DFT results

MACE-MPA-0 (machine-learned potential) run on Ti4TaAg3Al2 (space group P4mm) finished: elastic tensor component C44 = 83.73 GPa, polycrystalline Poisson's ratio ν (Hill average) = 0.330, longitudinal acoustic velocity (polycrystalline average) = 5.203 km s⁻¹, shear sound speed (polycrystalline) = 2.622 km s⁻¹, Debye temperature (elastic) = 341.0 K
DFT-PBEsol run on ordered W₁.₅Mo₁.₅Al (space group No. 115) finished: DOS within ~0.2 eV of EF = 0.871 states/eV per atom, Voigt–Reuss–Hill shear modulus = 72.84 GPa, E_VRH = 198.9 GPa, elastic tensor component C11 = 402.3 GPa, elastic tensor component C12 = 118.5 GPa, elastic tensor component C13 = 222.7 GPa
DFT-PBEsol run on Fe (space group No. 225), at 7.5 GPa (remark: doubtful) finished: DOS within ~0.2 eV of EF = 1.547 states/eV per atom, mean Fermi speed = 3.879 10⁵ m/s, Voigt–Reuss–Hill shear modulus = 208.7 GPa, E_VRH = 523.4 GPa, elastic tensor component C11 = 518.5 GPa, elastic tensor component C12 = 272.5 GPa; vs experiment: Fe (Im-3m) at ambient pressure: shear modulus = 80 GPa (average value for common material), Young's modulus = 197 GPa (298 K)
DFT-PBEsol run on NbSi₂C₃ (space group No. 186) (remark: without LO-TO splitting) finished: top zone-centre optical mode = 801 1/cm
B1WC run on ordered In₀.₂₅Al₀.₇₅N (space group No. 38) finished: calculated E_gap = 3.1 eV
DFT (LDA) run on Zn₃HgS₂Se₂ (space group No. 25) finished: calculated min. direct gap = 0.624 eV
PET-OMat-S (machine-learned potential) run on Al5P2As2N (space group R3m) finished: elastic tensor component C44 = 34.55 GPa, polycrystalline Poisson's ratio ν (Hill average) = 0.330, calculated Vickers hardness (empirical relation) = 4.750 GPa, longitudinal acoustic velocity (polycrystalline average) = 6.380 km s⁻¹, shear sound speed (polycrystalline) = 3.216 km s⁻¹, Debye temperature (elastic) = 397.6 K
revTPSS run on MoRu5Al4 (space group P4/mmm) finished: E_form = -0.5 eV atom⁻¹
hybrid DFT (HSE06) run on ordered TlI₀.₂₅Cl₀.₇₅ (space group No. 8) (remark: doubtful: it includes the strain energy of another functional's geometry) finished: energy of mixing ΔE_mix (reference states: TlI and TlCl, both in space group Cmcm) = 23.48 meV per atom
r²SCAN+D3(BJ)-ATM run on CuIrSc (space group No. 63) finished: DOS within ~0.2 eV of EF = 0.480 states/eV per atom
DFT-PBEsol run on ScLu₂Li₃S₆ (space group No. 162) finished: incompressibility = 53 GPa
hybrid DFT (HSE06) run on GaInLi₂Se₄ (space group No. 82), at 4.5 GPa finished: calculated E_gap = 3.1 eV